Within DFT-PBEsol, Mn4N (Pm-3m) (+1.5% biaxial strain in the (110) plane) (remark: doubtful: the run may have ended in a false, metastable or unconverged electronic or spin state) is found to have an energy relative to the unstrained structure of 7.250 meV/atom and a mean in-plane stress (negative in compression) of 7.332 GPa.
B19 PdTi (Pmma) (-1% uniaxial strain along [001]) was studied in MACE-MPA-0 (machine-learned potential), where its energy relative to the unstrained structure equals 0.768 meV/atom and its σ (uniaxial, tension positive) equals -1.571 GPa.
MoTi<sub>2</sub>Zr<sub>2</sub>C<sub>4</sub> (Cm) (-3% biaxial strain in the (001) plane) was studied in PET-MAD-S 1.6 (machine-learned potential), where its energy relative to the unstrained structure equals 33.32 meV/atom and its mean in-plane stress (negative in compression) equals -15.07 GPa.
Within PET-OMat-S (machine-learned potential), BeCd<sub>3</sub>S<sub>2</sub>Te<sub>2</sub> (Pm) (+0.75% biaxial strain in the (001) plane) is found to have an energy relative to the unstrained structure of 0.788 meV/atom and a mean in-plane stress (negative in compression) of 0.610 GPa.
Within PET-OMat-S+D3(BJ) (machine-learned potential), AlTlCs<sub>2</sub>Cl<sub>6</sub> (Fm-3m) (+1.5% biaxial strain in the (111) plane, other dimensions held) is found to have an energy relative to the unstrained structure of 2.012 meV/atom and a mean in-plane stress (negative in compression) of 0.669 GPa.
Within DFT (r2SCAN), In<sub>3</sub>PdIrHf<sub>3</sub> (P-6) (+2% biaxial strain in the (11-20) plane, other dimensions held) (remark: doubtful) is found to have an energy relative to the unstrained structure of 13.33 meV/atom.
Within rev-vdW-DF2, orthorhombic GeSe (+3% biaxial strain in the (001) plane) is found to have an energy relative to the unstrained structure of 4.376 meV/atom and a mean in-plane stress (negative in compression) of 0.995 GPa.
cubic TiS<sub>2</sub> (Fd-3m) (-1% biaxial strain in the (110) plane) was studied in PET-OMAD-S+D3(BJ) (machine-learned potential), where its energy relative to the unstrained structure equals 1.329 meV/atom and its mean in-plane stress (negative in compression) equals -1.261 GPa.
Within MACE-MPA-0 (machine-learned potential), InAl<sub>4</sub>P<sub>2</sub>Sb<sub>3</sub> (Imm2) (+1.5% uniaxial strain along [001]) is found to have an energy relative to the unstrained structure of 0.926 meV/atom and a σ (uniaxial, tension positive) of 0.748 GPa.
Within GFN1-xTB (tight binding), AlTi<sub>4</sub>N<sub>3</sub> MAX phase (+1% biaxial strain in the (10-10) plane) is found to have an energy relative to the unstrained structure of 2.010 meV/atom and a mean in-plane stress (negative in compression) of 3.095 GPa.
Within PET-MAD-S 1.6 (machine-learned potential), Tl<sub>2</sub>Cu<sub>2</sub>CaBa<sub>2</sub>O<sub>8</sub> (I4/mmm) (+1.6% uniaxial strain along [100]) is found to have an energy relative to the unstrained structure of 1.500 meV/atom and a σ (uniaxial, tension positive) of 2.008 GPa.
2H-GaCuO<sub>2</sub> (P6<sub>3</sub>/mmc) (+2% uniaxial strain along [0001]) was studied in DFT-PBEsol, where its energy relative to the unstrained structure equals 5.498 meV/atom and its σ (uniaxial, tension positive) equals 8.424 GPa.
CV<sub>2</sub> (P-3m1) (-2% biaxial strain in the (11-20) plane) was studied in PET-OMAD-S (machine-learned potential), where its energy relative to the unstrained structure equals 12.93 meV/atom and its mean in-plane stress (negative in compression) equals -10.12 GPa.
Te (P3<sub>1</sub>21) (+2.4% uniaxial strain along [0001], other dimensions held) was studied in r2SCAN-L, where its energy relative to the unstrained structure equals 3.488 meV/atom and its σ (uniaxial, tension positive) equals 1.306 GPa.
B20 CoGe (P213) (-1.2% biaxial strain in the (001) plane) was studied in DFT (r2SCAN), where its energy relative to the unstrained structure equals 3.251 meV/atom and its mean in-plane stress (negative in compression) equals -3.575 GPa.
Within MACE-MPA-0 (machine-learned potential), UHg2 (P6/mmm) (+1.2% biaxial strain in the (0001) plane) is found to have an energy relative to the unstrained structure of 3.290 meV/atom and a mean in-plane stress (negative in compression) of 1.829 GPa.
SrMoO3 (Imma) (+2.25% shear strain between [100] and [001]) was studied in DFT-PBEsol, where its energy relative to the unstrained structure equals 2.198 meV/atom and its shearing stress (τ) equals 2.531 GPa.
anhydrous phase B (Mg<sub>14</sub>Si<sub>5</sub>O<sub>24</sub>) (+2% biaxial strain in the (001) plane, other dimensions held) was studied in DFT (r2SCAN), where its energy relative to the unstrained structure equals 9.152 meV/atom and its mean in-plane stress (negative in compression) equals 7.187 GPa.
Within PET-OMAD-S (machine-learned potential), NaScAs2O7 (C2) (+2% biaxial strain in the (001) plane, other dimensions held) is found to have an energy relative to the unstrained structure of 6.363 meV/atom and a mean in-plane stress (negative in compression) of 3.644 GPa.
Within DFT-PBEsol, Cu<sub>2</sub>Ga<sub>2</sub>Sr<sub>3</sub>O<sub>5</sub>Se<sub>2</sub> (I4/mmm) (+1% uniaxial strain along [100], other dimensions held) is found to have an energy relative to the unstrained structure of 0.599 meV/atom and a σ (uniaxial, tension positive) of 1.512 GPa.
PdRhAs (P4/nmm) (+1.6% uniaxial strain along [100]) was studied in PET-OMat-S (machine-learned potential), where its energy relative to the unstrained structure equals 1.514 meV/atom and its σ (uniaxial, tension positive) equals 1.838 GPa.
Within DFT-PBEsol, Fe<sub>4</sub>ReV (F-43m) (-1% biaxial strain in the (001) plane) is found to have an energy relative to the unstrained structure of 3.389 meV/atom and a mean in-plane stress (negative in compression) of -4.893 GPa.
Within DFT-PBEsol, MgGeN2 (R-3m) (+0.5% uniaxial strain along [1-100]) is found to have an energy relative to the unstrained structure of 0.233 meV/atom and a σ (uniaxial, tension positive) of 2.042 GPa.
Within DFT-PBEsol, stannite CdCu<sub>2</sub>SiTe<sub>4</sub> (I-42m) (-1.5% biaxial strain in the (100) plane) is found to have an energy relative to the unstrained structure of 2.666 meV/atom and a mean in-plane stress (negative in compression) of -1.017 GPa.